1. HTaO3 in R-3, rhombohedral: PET-MAD-S 1.6+D3(BJ) (machine-learned potential) (remark: doubtful: it relaxed to a cell whose proportions differ from the given one's by over 8%; without LO-TO splitting) highest Γ-point phonon frequency 1362 cm⁻¹
2. LiPt2CrO4 in P4/nmm: PBE+U maximum local spin moment 3.500 μ_B